Calculations on Rh migration by the vacancy mechanism in Ta2N (space group P-31m) (on Ta's site, paired with a vacancy of Ta) with optB86b-vdW on r2SCAN geometries (remark: the same calculation in r2SCAN missed its lab check) yield an activation energy of diffusion at a fixed vacancy concentration of 2.77 eV. With optB86b-vdW on r2SCAN geometries, we obtain for Y migration by the vacancy mechanism in Mo2C (space group Pbcn) (on Mo's site, paired with a vacancy of Mo, axes a < c < b) (remark: the same calculation in r2SCAN missed its lab check) an activation energy of diffusion at a fixed vacancy concentration of 2.37 eV. Calculations on Y diffusion by exchange with a vacancy in titanium monosilicide (space group Pnma) (substituting for Ti, with an Ti vacancy partner, cell setting b < c < a) with RPBE on r2SCAN geometries (remark: the same calculation in r2SCAN missed its lab check) yield an activation energy of diffusion at a fixed vacancy concentration of 3.03 eV. With RPBE on r2SCAN geometries, we obtain for Cd diffusion by exchange with a vacancy in titanium carbide (space group Fm-3m) (substitutional on the Ti site, paired with V_Ti) (remark: the same calculation in r2SCAN missed its lab check; a lower path may be missing) an activation energy of diffusion at a fixed vacancy concentration of 1.94 eV.